HSE06 hybrid DFT gives 3R-LiTiS2 a density of states within about 0.4 eV of the Fermi level of 0.412 states/eV per atom.

rVV10 gives a 2D sheet of UO2Br (Cmcm, No. 63) (number of layers: 2) a cleavage energy of 0.29 J/m2.

DFT (PBEsol) gives Mg3SbAs5 (Cc, No. 9) an energy of mixing from MgSb2 and MgAs2 in the Cmce structure of 13.13 meV/atom.

SCAN+rVV10 predicts that a manganese-for-copper substitution in SrCu4Sn (F-43m, No. 216) (1 out of 16) (remark: doubtful: it includes the strain energy of another functional's geometry) has a substitution energy of 0.52 eV.

HSE06 hybrid DFT predicts that a neutral niobium antisite on the tantalum site (site 1 of 2) in ordered Ta0.375Nb0.625P (P1, No. 1) (32 atoms per supercell, pure elements as reference) (remark: doubtful: it includes the strain energy of another functional's geometry) has a formation energy of -0.15 eV.

rVV10 gives a 2D sheet of MgSn3O4 (C2/m, No. 12) (number of layers: 2) an electron affinity of 3.05 eV.

DFT (PBEsol) gives a neutral C interstitial in Y4SiPTe2 (P2/m) (32-atom cell) a density of states within about 0.4 eV of the Fermi level of 0.300 states/eV per atom.

PET-MAD-S 1.6 (machine-learned potential) gives a neutral Ta-on-Nb antisite in TaNbMo6 (P4/mmm) (32-atom cell, from the pure elements) a formation energy of -0.24 eV.

HSE06 hybrid DFT predicts that the (110) facet of Fr2NiCl6 (Fm-3m, No. 225) (slab thickness = 14.5 Å) has a surface energy of 0.10 J/m2.

optB86b-vdW gives a sheet of SbAsTe3 (C2/m) (1 layer) (remark: doubtful: it includes the strain energy of another functional's geometry) a formation energy of 0.09 eV/atom.

HSEsol predicts that Y2IrRh3Ge4 (C222, No. 21) has a density of states within about 0.4 eV of the Fermi level of 0.313 states/eV per atom.

r2SCAN meta-GGA predicts that Au substituting for Ti in BaTiO3 (Amm2) (1 in 6) has a net spin moment of the cell of 1 μB and a largest spin moment on one atom of 0.357 μB.

mTASK gives YMoN3 (Pmc2_1, No. 26) a hole mass (harmonic mean over directions) of 1.183 m_e.

DFT (PBEsol) gives TaNbNi2Al4 (Cm, No. 8) a bulk modulus of 152 GPa.

r2SCAN+rVV10 predicts that a 2D sheet of CrAlSe3 (Cmc2_1, No. 36) (1L) has a mean distance to the nearest neighbour of 2.402 Å, a height between the outermost atoms of 7.110 Å, a lattice constant a of 3.764 Å and a lattice constant b of 6.142 Å.

DFT (PBEsol) predicts that a sodium-for-strontium substitution in ordered Sr0.5Ca0.5Ga2 (F-43m, No. 216) (with 12.5% sodium) (remark: doubtful: the k-mesh, or the interpolation on it, may be too coarse) has a density of states within about 0.4 eV of the Fermi level of 0.526 states/eV per atom.

HSE06 hybrid DFT predicts that the (0001) facet of Y2Pt6Si (R-3m, No. 166) (slab thickness = 5.8 Å) has a theoretical band gap of 0.00 eV.

HSE06 hybrid DFT gives SrRuGe3 (I4mm, No. 107) (remark: doubtful: it includes the strain energy of another functional's geometry) a formation energy of -0.42 eV/atom.

HSE06+D3(BJ) gives Sr substituting for Mg in MgVI4 (R-3m) (1 in 4) (remark: doubtful: it includes the strain energy of another functional's geometry) a substitution energy of -1.48 eV.

mBEEF gives TiMoAlN (P6_3mc, No. 186) a density of states within about 0.4 eV of the Fermi level of 0.576 states/eV per atom.

PET-OMat-S (machine-learned potential) gives Fe4As4SbP3 (Cm, No. 8) a volume of 14.9 Å³/atom.

rVV10 predicts that a sheet of V2CdCl6 (C2/m) (1 layer) (remark: not the ground state) has a formation energy of -1.26 eV/atom.

r2SCAN meta-GGA gives the (100) facet of CaCo2BP (I4mm, No. 107) (slab thickness = 5.4 Å) a work function of 4.07 eV.

mBEEF gives the neutral tungsten vacancy (site 2 of 3) in NbW3Se7Te (P3m1, No. 156) (simulation box of 48 atoms) a density of states within about 0.4 eV of the Fermi level of 0.314 states/eV per atom.

EAM (force field) gives the (100) facet of Ti5MoCu2 (I4/mmm, No. 139) (slab thickness = 11.1 Å) a surface energy of 1.56 J/m2.

r2SCAN+rVV10 gives Rh3Co13 (P-6m2, No. 187) a density of states within about 0.4 eV of the Fermi level of 0.801 states/eV per atom, a spin polarisation near the Fermi level of -64.61 % and a largest spin moment on one atom of 2.061 μB.

HSE06 hybrid DFT gives the (110) facet of Pt3Ag5 (P4/mmm, No. 123) (slab thickness = 4.0 Å) a theoretical band gap of 0.00 eV.

DFT (PBEsol) predicts that the neutral manganese vacancy in Cs2NaMnH6 (P-3m1, No. 164) (60 atoms per supercell, pure elements as reference) has a formation energy of 2.01 eV.

HSE06 hybrid DFT gives KRbSn2O3 (R-3m, No. 166) a formation energy of -1.44 eV/atom.

HSE06+BSE predicts that ordered Mg0.5Cd0.5S (P-4m2, No. 115) has a refractive index at 589 nm with excitons of 2.453.

PET-OMAD-S (machine-learned potential) predicts that the (100) facet of BaPt2GeBi (P2_1/m, No. 11) (slab thickness = 14.3 Å) has a surface energy of 0.55 J/m2.

DFT-LDA predicts that the neutral gold vacancy (next to 6 Au, 2 Ca and 6 La) in CaLa5Au6 (C2/m, No. 12) (24 atoms per supercell, pure elements as reference) (remark: doubtful: it includes the strain energy of another functional's geometry) has a formation energy of 1.83 eV.